DFT results

a-In-Zn-O (cation ratio In:Zn = 1:3), 19 O atoms (those within 4 Å of the defect) at an O vacancy holding one H (charge -1; as H on metal; the missing O was bonded to 1 In and 3 Zn; nearest metals In at 1.4 Å, Zn at 1.8 Å, Zn at 2.1 Å, Zn at 2.7 Å and Zn at 3.3 Å); r2SCAN meta-GGA (remark: not checked against measurements; a learned potential made the glass; it may ionize in a larger cell; metals trap two of the electrons, and in HSE06 such forms are almost never as stable as charge +1; without the cell's charged background, about 0.2 eV higher per unit of positive charge); mean initial-state O 1s binding-energy shift (relative to the same atoms without the defect): -0.15 eV
InGaZnO4 in the amorphous phase, 13 non-hydroxyl O atoms (those within 4 Å of the defect) at interstitial H (charge -1; as a hydroxyl; nearest metals Zn at 2.3 Å, Ga at 2.4 Å, Zn at 2.6 Å, Ga at 2.7 Å and Zn at 2.7 Å); r2SCAN meta-GGA (remark: not checked against measurements; a learned potential made the glass; the structure isn't a minimum in HSE06; it may ionize in a larger cell; metals trap two of the electrons, and in HSE06 such forms are almost never as stable as charge +1; includes a lasting rearrangement of the glass; without the cell's charged background, about 0.2 eV higher per unit of positive charge); mean initial-state O 1s binding-energy shift (relative to the same atoms without the defect): -0.06 eV
a-In-Zn-O (cation ratio In:Zn = 1:1), 11 O atoms (those within 4 Å of the defect) at an O vacancy (charge 0; the missing O was bonded to 2 In and 1 Zn; nearest metals In at 1.7 Å, Zn at 2.0 Å, In at 2.2 Å, In at 3.1 Å and Zn at 3.8 Å); r2SCAN meta-GGA (remark: not checked against measurements; a learned potential made the glass); mean initial-state O 1s binding-energy shift (relative to the same atoms without the defect): 0.02 eV
In-Ga-Zn oxide (amorphous, 2:1:1 metal atomic ratio), 12 non-hydroxyl O atoms (those within 4 Å of the defect) at interstitial H (charge -1; as a hydroxyl; nearest metals In at 2.7 Å, In at 2.8 Å, In at 2.9 Å, Ga at 2.9 Å and Ga at 2.9 Å); r2SCAN meta-GGA (remark: not checked against measurements; a learned potential made the glass; metals trap two of the electrons, and in HSE06 such forms are almost never as stable as charge +1; includes a lasting rearrangement of the glass; without the cell's charged background, about 0.2 eV higher per unit of positive charge); mean initial-state O 1s binding-energy shift (relative to the same atoms without the defect): -0.05 eV
In-Ga-Zn oxide (amorphous, 1:3:6 metal atomic ratio), 13 O atoms (those within 4 Å of the defect) at an O vacancy (charge 0; the missing O was bonded to 1 In, 1 Ga and 1 Zn; nearest metals Ga at 1.7 Å, In at 1.8 Å, Zn at 2.5 Å, Zn at 3.3 Å and Zn at 3.5 Å); r2SCAN meta-GGA (remark: not checked against measurements; a learned potential made the glass); mean initial-state O 1s binding-energy shift (relative to the same atoms without the defect): 0.01 eV
a-In-Ga-O (cation ratio In:Ga = 3:1), 12 O atoms (those within 4 Å of the defect) at interstitial H (charge -1; as H on metal; nearest metals In at 1.9 Å, In at 2.0 Å, In at 3.2 Å, In at 3.4 Å and In at 3.5 Å); r2SCAN meta-GGA (remark: not checked against measurements; a learned potential made the glass; usually not the lowest form at this charge; without the cell's charged background, about 0.2 eV higher per unit of positive charge); mean initial-state O 1s binding-energy shift (relative to the same atoms without the defect): -0.23 eV
a-Ga-Zn-O (cation ratio Ga:Zn = 1:5), 11 non-hydroxyl O atoms (those within 4 Å of the defect) at interstitial H (charge +1; as a hydroxyl; nearest metals Zn at 2.4 Å, Zn at 2.6 Å, Zn at 2.6 Å, Zn at 2.6 Å and Zn at 2.7 Å); r2SCAN meta-GGA (remark: not checked against measurements; a learned potential made the glass; without the cell's charged background, about 0.2 eV higher per unit of positive charge); mean initial-state O 1s binding-energy shift (relative to the same atoms without the defect): 0.14 eV
In-Ga-Zn oxide (amorphous, 2:2:1 metal atomic ratio), 11 O atoms (those within 4 Å of the defect) at interstitial H (charge -1; as H on metal; nearest metals In at 1.9 Å, In at 1.9 Å, Zn at 3.0 Å, Ga at 3.3 Å and In at 3.4 Å); r2SCAN meta-GGA (remark: not checked against measurements; a learned potential made the glass; usually not the lowest form at this charge; without the cell's charged background, about 0.2 eV higher per unit of positive charge); mean initial-state O 1s binding-energy shift (relative to the same atoms without the defect): -0.12 eV
In2O3 in the amorphous phase, 15 O atoms (those within 4 Å of the defect) at an O vacancy holding one H (charge -1; as H on metal; the missing O was bonded to 3 In; nearest metals In at 2.1 Å, In at 2.4 Å, In at 2.5 Å, In at 3.2 Å and In at 3.6 Å); r2SCAN meta-GGA (remark: not checked against measurements; a learned potential made the glass; it may ionize in a larger cell; metals trap two of the electrons, and in HSE06 such forms are almost never as stable as charge +1; includes a lasting rearrangement of the glass; without the cell's charged background, about 0.2 eV higher per unit of positive charge); mean initial-state O 1s binding-energy shift (relative to the same atoms without the defect): -0.10 eV
In-Ga-Zn oxide (amorphous, 3:1:2 metal atomic ratio), 12 O atoms (those within 4 Å of the defect) at an O vacancy (charge 0; the missing O was bonded to 2 In and 1 Ga; nearest metals In at 1.5 Å, In at 1.6 Å, Ga at 2.9 Å, Ga at 3.1 Å and In at 3.4 Å); r2SCAN meta-GGA (remark: not checked against measurements; a learned potential made the glass; it may ionize in a larger cell; includes a lasting rearrangement of the glass); mean initial-state O 1s binding-energy shift (relative to the same atoms without the defect): -0.22 eV
In-Ga-Zn oxide (amorphous, 1:1:2 metal atomic ratio), 12 non-hydroxyl O atoms (those within 4 Å of the defect) at interstitial H (charge +1; as a hydroxyl; nearest metals Zn at 2.2 Å, Zn at 2.4 Å, Zn at 2.5 Å, Ga at 2.5 Å and In at 2.7 Å); r2SCAN meta-GGA (remark: not checked against measurements; a learned potential made the glass; without the cell's charged background, about 0.2 eV higher per unit of positive charge); mean initial-state O 1s binding-energy shift (relative to the same atoms without the defect): 0.19 eV